Mn solute at the fcc Ir Σ5 (001) twist grain boundary, solute at the Ir site with the most free volume, 1 atom per 0.74 nm² | r2SCAN (remark: this method missed its lab check) | energy of the segregated solute minus that of the solute on a substitutional site in bulk Ir: -0.19 eV